crystal  symmetry  case  method  remark  result
the reaction SiH2F2* → SiH2F* + F* on Mo(111)  -  -  RPBE//rev-vdW-DF2  not checked against measurements  reaction energy (each species adsorbed separately) -1.14 eV
CoSi-on-CoSi(100) thermal ALD (Co/Si-terminated starting surface, Co(CH2CHCH2)(CO)3 pulse then Si2H6 pulse)  -  doses: 10 Pa for 2 s then 100 Pa for 10 s, with 5 s purges  a mean-field microkinetic model on RPBE//rev-vdW-DF2 (worse than guessing on published processes)  this model missed its lab check; growth from the precursor alone may be false; the model has no sink for the precursor's carbon, so any that stays limits growth; no growth of CoSi, with solid C favoured; that may be false, as this functional puts deposition too far uphill  net Co growth per cycle (200 °C) 0.075 atoms/nm²; net Si growth per cycle (200 °C) 0.15 atoms/nm²
the reaction Mo(NH2)Br3* → Mo(NH)Br3* + H* on Mo/N-terminated β-Mo2N(001)  -  -  harmonic transition-state theory on RPBE//rev-vdW-DF2  the program warned about an electronic state  log10 of the backward rate constant in s⁻¹ (300 °C, per site at unit coverages) 1.8
free pair of neutral titanium and strontium atoms  -  zero of energy at infinitely separated atoms, lowest electronic state obtained  scalar-relativistic ωB97M-V  not checked against measurements  interaction energy (2 Å apart) 3.205 eV; interaction energy (2.2 Å apart) 1.869 eV; interaction energy (2.4 Å apart) 1.227 eV; interaction energy (2.6 Å apart) 0.951 eV
the reaction Si2H6* → 2 SiH3* on Si-terminated CoSi2(111) precovered with 16.1 Si per nm²  -  1.12 nm² cell  r2SCAN+rVV10//rev-vdW-DF2  the same calculation in rev-vdW-DF2 missed its lab check on clean surfaces' barriers  activation barrier from the adsorbed reactant 1.00 eV; reverse activation barrier from the separately adsorbed products 2.41 eV; energy of the transition state relative to the gas-phase reactant 0.66 eV; energy of the transition state less that on the clean surface, both relative to the gas 0.27 eV
Co  P63/mmc  free-standing 0.87 nm diameter [2-1-10] nanowire, 14 atoms per repeat, 300 K, current along the wire  GGA-PBEsol  not checked against measurements  ballistic conductance 10.8 G₀; ballistic conductance per cross-sectional area 1.42 ×10¹⁵ S/m²; ratio to the bulk's ballistic conductance per area 1.28; ratio to the bulk's conductivity (at the same constant relaxation time) 1.28; share of the ballistic conductance in the majority spin channel 42 %
amorphous HfO2 with 6.7 OH/nm²  -  reaction WCl5 → WCl4* + Cl*, 1.19 nm² supercell  rev-vdW-DF2//r2SCAN+rVV10  r2SCAN+rVV10 missed its lab check on barriers; a higher saddle may lie on the way; one patch of a glass that a learned potential made; other bonds change too  transition-state energy (relative to the separated reactants) -2.25 eV
α-cristobalite SiO2 cut along the (101) plane and hydroxylated to 4.9 Q³ Si–OH groups per nm²  -  etch step (*CH2)(*O)2SiF + HF(g) + H2O(g) → (*CH2)(*O)SiF2 + *OH + H2O(g) (HF breaking the Si-O back bond, with H2O as the proton's relay; CH2 in place of one of the site's O neighbours), 1.63 nm² surface cell  r2SCAN+rVV10  -  highest occupied level of the slab (after the step, with any gaseous product gone, relative to vacuum) -7.98 eV; lowest unoccupied level of the slab (after the step, with any gaseous product gone, relative to vacuum) -1.47 eV; change in the cell's outward dipole (after the step, with any gaseous product gone, from the surface before the step) 0.08 e Å
clean tungsten (110) surface  -  ZrCl4 adsorbed on a full inhibitor layer of (dimethylamino)trimethylsilane (bound by SiMe3(NMe2) → SiC5H14N* + ½ H2; 2.0 per nm²), 1.48 nm² supercell  transition-state theory on rev-vdW-DF2//r2SCAN+rVV10  not checked against measurements; the inhibitors move aside, over an unknown barrier; with estimated vibrations  Arrhenius activation energy of molecular desorption (250 °C) 1.36 eV; log10 of the rate constant of molecular desorption in s⁻¹ (150 °C) 1.5; log10 of the rate constant of molecular desorption in s⁻¹ (250 °C) 4.6; log10 of the rate constant of molecular desorption in s⁻¹ (350 °C) 6.7
the reaction Ru(tmm)(CO)2* → Ru(CO)2* + tmm* on Ru(0001)  -  tmm: trimethylenemethane  harmonic transition-state theory on RPBE//rev-vdW-DF2  the saddle has no imaginary mode on a rigid slab  log10 of the forward rate constant in s⁻¹ (200 °C) 3.7; log10 of the forward rate constant in s⁻¹ (300 °C) 5.3; log10 of the forward rate constant in s⁻¹ (400 °C) 6.4; log10 of the backward rate constant in s⁻¹ (300 °C, per site at unit coverages) 5.1
Ga2O3 (amorphous)  -  O atom (bonded to 3 Ga at 1.80 to 1.90 Å), quenched structure 4, no defects  LAK on r2SCAN geometries  such values missed their lab check; a learned potential made the glass  quadrupole coupling C_Q of ¹⁷O 4.45 MHz
wurtzite AlN with Zn on 8.33% of the cation sites and Zr on 8.33% of the cation sites  -  (0001) film at 0% biaxial strain, one quasi-random Al40Zn4Zr4N48 cell, single domain  r2SCAN+rVV10  this method missed its lab check  piezoelectric constant d33,f of a clamped film (along its normal) 5.46 pm/V
vapor-phase elimination of atomic F from Si(SiH3)F2 to give Si(SiH3)F  -  -  ωB97M-V//ωB97X-D3(BJ)  not checked against measurements  bond dissociation energy at 0 K 5.27 eV
a-In-Zn-O (cation ratio In:Zn = 5:1)  -  O atom (bonded to 3 In and 1 Zn at 2.09 to 2.28 Å), quenched structure 2, no defects  HSE06 on r2SCAN geometries  such values missed their lab check; a learned potential made the glass; the sign means little, as η is near 1  quadrupole coupling C_Q of ¹⁷O -1.99 MHz
MoOCl4* → MoCl4* + O* on Mo-precovered, Si-terminated tetragonal MoSi2(112) (19.4 Mo/nm²)  -  surface cell area 1.24 nm²  harmonic transition-state theory on optB88-vdW//rev-vdW-DF2  the same calculation in rev-vdW-DF2 missed its lab check on clean surfaces' barriers; the surface itself rearranges; the layer rearranges into a lower form than its reference; an adsorbed state may be short-lived; it may split as it lands; the barrier may be far too high, as the path may not begin at the reactant's lowest pose; only an estimate, as no saddle converged; may be too fast, as any rise to the separated fragments isn't counted  log10 of the forward rate constant in s⁻¹ (200 °C) 9.1; log10 of the forward rate constant in s⁻¹ (300 °C) 9.8; log10 of the forward rate constant in s⁻¹ (400 °C) 10.2
gas-phase proton-transfer reaction MoF6 + HI → MoF5I + HF  -  -  transition-state theory with Eckart tunneling on PBE0-D3(BJ)//ωB97X-D3(BJ)  the same calculation in ωB97M-V missed its lab check on rates  log10 of the rate constant in cm³ molecule⁻¹ s⁻¹ (100 °C, high-pressure limit) -26.2; log10 of the rate constant in cm³ molecule⁻¹ s⁻¹ (200 °C, high-pressure limit) -23.4; log10 of the rate constant in cm³ molecule⁻¹ s⁻¹ (300 °C, high-pressure limit) -21.5; log10 of the rate constant in cm³ molecule⁻¹ s⁻¹ (400 °C, high-pressure limit) -20.1
a-In-Ga-O (cation ratio In:Ga = 1:1)  -  O atom (bonded to 3 In and 1 Ga; 3.31 Å from the defect) at interstitial H (charge -1; as H on metal; nearest metals In at 1.8 Å, Ga at 2.1 Å, In at 2.3 Å, Ga at 3.3 Å and In at 3.4 Å)  HSE06 on r2SCAN geometries  such values missed their lab check; a learned potential made the glass; usually not the lowest form at this charge  quadrupole coupling C_Q of ¹⁷O 4.48 MHz
[WO3(O2)]²⁻ dianion in the aqueous phase  -  roughly trigonal bipyramidal, singlet, ligand bound by 2 O; ligand, in any protonation state: peroxide  ωB97M-V/SMD//B3LYP-D4 with no outer waters  -  lowest Wiberg bond order from W to the ligand's O 0.50; highest Wiberg bond order from W to the ligand's O 0.58; lowest Wiberg bond order from W to oxo 1.33; highest Wiberg bond order from W to oxo 1.40
the gas-phase dissociative ionization e⁻ + GeCl2(OH2) → GeCl(OH2) + Cl⁺ + 2 e⁻  -  -  r2SCAN-D4//ωB97X-D3(BJ)  not checked against measurements  thermochemical threshold energy at 0 K 17.24 eV
gas-to-solid reaction forming one NbSi2(s) from NbCl5(g) and 13/2 SiH3Cl(g), with 5/4 SiCl4(g), 13/4 SiH2Cl2(g) and 13/2 H2(g) as by-products  -  -  rev-vdW-DF2  this method missed its lab check, putting depositions too far uphill  electronic reaction energy -2.70 eV; reaction free energy with each gas at 1 bar (200 °C) -4.30 eV; reaction free energy with each gas at 1 bar (300 °C) -4.59 eV; reaction free energy with each gas at 1 bar (400 °C) -4.89 eV
zinc-blende GaAs  F-43m  P on Ga's site, in the growth that favours it most, with chemical potentials relative to the elements of -0.14 eV for P and -0.9 eV for Ga  r2SCAN with HSE06 band edges  not checked against measurements  formation energy with Fermi level at valence band top (charge +2) 0.73 eV; formation energy with Fermi level at valence band top (charge +1) 1.27 eV; formation energy with Fermi level at valence band top (charge 0) 2.17 eV; formation energy with Fermi level at valence band top (charge -1) 3.64 eV; formation energy with Fermi level at valence band top (charge -2) 5.60 eV; formation energy with Fermi level in mid gap 1.95 eV
O_i point defect near the interface of a-HfO2 on a-InGaZn4O7  -  0.5 Å into the amorphous InGaZn4O7 from interface 1, bonded to 1 Ga + 1 Hf + 1 O at charge 0, bonded to 1 Ga + 1 Hf + 2 Zn at charge -2  HSE  one site in one model  net spin moment (charge state 0) 0.00 μB; length of the O atom's shortest bond, to O (charge state 0) 1.448 Å; intrinsic atomic orbital (IAO) charge of the O atom (charge state 0) -0.48 e
gaseous MnS⁻  -  septet, anion of: manganese monosulfide  B2GP-PLYP-D3(BJ)//ωB97X-D3(BJ)  the quintet is spin-contaminated, so the true gap may differ much; a ground state's spin is unsure  electronic energy of the quintet relative to the septet 0.22 eV
Hf-alloyed SrTiO3 perovskite with 7 Hf on the Ti sublattice per 8 formula units  -  one special quasirandom structure relaxed to zero stress, space group P-1, pseudocubic a ≤ b ≤ c  PBEsol on r2SCAN+rVV10 geometries  not checked against measurements  mean Born effective charge of Sr along a 2.49 e; mean Born effective charge of Sr along b 2.53 e; mean Born effective charge of Sr along c 2.54 e; mean Born effective charge of Hf along a 5.84 e; mean Born effective charge of Hf along b 5.83 e; mean Born effective charge of Hf along c 5.83 e
gas-phase dissociative electron attachment e⁻ + TiCpMe3 → TiMe3⁻ + Cp  -  -  r2SCAN-D4//ωB97X-D3(BJ)  not checked against measurements; a ground state's spin is unsure  thermochemical threshold energy at 0 K 3.34 eV
amorphous Si3N4 with 4.3 NH2 and 4.3 NH per nm²  -  MoCl5 adsorbed on a full inhibitor layer of benzoic acid (bound by PhCOOH + NH2* → C7H5O2* + NH3; 4.3 per nm²), less one molecule per cell,, 1.16 nm² cell  transition-state theory on rev-vdW-DF2//r2SCAN+rVV10  not checked against measurements; one patch of a glass that a learned potential made; the slab has a lower form; with estimated vibrations  Arrhenius activation energy of molecular desorption (400 °C) 0.47 eV; log10 of the rate constant of molecular desorption in s⁻¹ (250 °C) 12.0; log10 of the rate constant of molecular desorption in s⁻¹ (400 °C) 13.0
gas-phase dissociation TiCpF2 → TiF2 + Cp  -  -  B2GP-PLYP-D3(BJ)//ωB97X-D3(BJ)  not checked against measurements  bond dissociation energy at 0 K 4.21 eV
an isolated pair of neutral Li and Tl atoms  -  lowest electronic state found, head-on collision, by centre-of-mass energy  scalar-relativistic CCSD(T)  not checked against measurements  distance of closest approach (at 300 eV) 0.561 Å; distance of closest approach (at 1000 eV) 0.3645 Å
pristine TiN(100) against an amorphous SiO2 surface carrying 4.1 OH groups per nm²  -  initial uptake of MoOF4 after the inhibitor butanethiol (100 Pa; a full layer wherever it stays), precursor gas at 10 Pa  transition-state theory on optB88-vdW//r2SCAN+rVV10 (no better than guessing on published processes)  r2SCAN+rVV10 missed its lab check on sticking probabilities; first steps on ideal surfaces, not a film's selectivity; one patch of a glass that a learned potential made; the limits are for a further step that takes 1 s or no time; the slab has a lower form; this approach missed its lab check on selectivity; uptake on TiN(100) is rough  lower limit of log10 of the uptake rate on TiN(100) over that on SiO2 (550 °C) -9.0; upper limit of log10 of the uptake rate on TiN(100) over that on SiO2 (550 °C) -7.1
bare (110) facet of InP  -  etch step *In + *PH2 + HCl(g) → *In-Cl + PH3(g) (HCl turning PH2 into PH3; once the site has reacted with 2 HCl), 1.47 nm² surface cell  rev-vdW-DF2//r2SCAN+rVV10  not checked against measurements; a better way to the gas may need less; the reference surface relaxed to a lower form  desorption energy of the gaseous product 0.06 eV
wurtzite GaN with Gd on 8.33% of the cation sites  -  stress-free, one quasi-random Ga44Gd4N48 cell  r2SCAN+rVV10  -  density 6.390 g/cm³; effective polar phonon frequency (perpendicular to c) 532 cm-1; effective polar phonon frequency (along c) 495 cm-1
C2H6 adsorbed on Ru/Si-terminated CsCl-type RuSi(110)  -  -  optB88-vdW//rev-vdW-DF2  the same calculation in rev-vdW-DF2 missed its lab check  adsorption energy (negative if bound) -0.30 eV; formation energy (against CH4(g) and H2(g)) 0.42 eV